formula & space group & functional & result \\
\hline
Y3PtIn3Si2 & P-62m & r²SCAN & In 5p orbital occupancy per atom 2.2; DOS-weighted average of E − EF over occupied In 5p states -3.90 eV; Si 3p orbital occupancy per atom 3.0; DOS-weighted average of E − EF over occupied Si 3p states -3.20 eV \\
BaRhIn & C2/m & r²SCAN & Ba 5p orbital occupancy per atom 5.9; DOS-weighted average of E − EF over occupied Ba 5p states -13.68 eV; Rh 4d orbital occupancy per atom 8.6; DOS-weighted average of E − EF over occupied Rh 4d states -1.87 eV; In 5s orbital occupancy per atom 1.4; DOS-weighted average of E − EF over occupied In 5s states -5.47 eV \\
TlHgFeF6 & P-31c & r2SCAN+U & Tl 6s orbital occupancy per atom 1.9; centroid of the occupied Tl 6s PDOS (E_VBM = 0) -1.50 eV; Tl 6p orbital occupancy per atom 0.3; centroid of the occupied Tl 6p PDOS (E_VBM = 0) -3.05 eV; Hg 5d orbital occupancy per atom 9.9; centroid of the occupied Hg 5d PDOS (E_VBM = 0) -4.36 eV \\
SrRu₂Ga₂C & P4/mmm & r²SCAN & Ru 4d orbital occupancy per atom 7.2; DOS-weighted average of E − EF over occupied Ru 4d states -2.87 eV; Ga 4s orbital occupancy per atom 1.2; DOS-weighted average of E − EF over occupied Ga 4s states -6.96 eV; Ga 4p orbital occupancy per atom 2.2; DOS-weighted average of E − EF over occupied Ga 4p states -2.90 eV \\
Ba3Zn4Ga4 & Immm & r²SCAN & Ba 5p orbital occupancy per atom 6.0; DOS-weighted average of E − EF over occupied Ba 5p states -13.52 eV; Zn 3d orbital occupancy per atom 10; DOS-weighted average of E − EF over occupied Zn 3d states -7.27 eV; Ga 4s orbital occupancy per atom 1.6; DOS-weighted average of E − EF over occupied Ga 4s states -5.92 eV \\
Ra₃MnPaS₆ & R3̄c & r2SCAN+rVV10 & Mn 3d orbital occupancy per atom 5.3; centroid of the occupied Mn 3d PDOS (E_VBM = 0) -3.72 eV; Pa 6d orbital occupancy per atom 2.5; Pa 5f orbital occupancy per atom 1.8; centroid of the occupied Pa 5f PDOS (E_VBM = 0) -1.34 eV; S 3p orbital occupancy per atom 5.1 \\
BaPd₂P₃ & P2₁/c & r²SCAN & Ba 5p orbital occupancy per atom 6.0; centroid of the occupied Ba 5p PDOS (E_VBM = 0) -13.82 eV; Pd 4d orbital occupancy per atom 9.1; centroid of the occupied Pd 4d PDOS (E_VBM = 0) -3.63 eV; P 3p orbital occupancy per atom 3.8; centroid of the occupied P 3p PDOS (E_VBM = 0) -3.61 eV \\
MgAu8 & I4/mmm & r²SCAN & Au 5d orbital occupancy per atom 9.8; DOS-weighted average of E − EF over occupied Au 5d states -4.50 eV \\
FeNiCuGe2 & Pmma & r²SCAN & Fe 3d orbital occupancy per atom 6.9; DOS-weighted average of E − EF over occupied Fe 3d states -2.62 eV; Ni 3d orbital occupancy per atom 8.9; DOS-weighted average of E − EF over occupied Ni 3d states -2.37 eV; Cu 3d orbital occupancy per atom 9.7; DOS-weighted average of E − EF over occupied Cu 3d states -3.47 eV \\
Mn2Fe5 & P-1 & r²SCAN & Mn 3d orbital occupancy per atom 5.7; DOS-weighted average of E − EF over occupied Mn 3d states -2.87 eV; Fe 3d orbital occupancy per atom 6.8; DOS-weighted average of E − EF over occupied Fe 3d states -2.56 eV \\
RbKNaBi & P6₃mc & r2SCAN+rVV10 & Bi 6p orbital occupancy per atom 4.7; centroid of the occupied Bi 6p PDOS (E_VBM = 0) -0.55 eV \\
Rb₃K₂TlCl₆ & C2/m & r2SCAN+rVV10 & Tl 6p orbital occupancy per atom 0.8; Cl 3p orbital occupancy per atom 5.7; centroid of the occupied Cl 3p PDOS (E_VBM = 0) -1.31 eV \\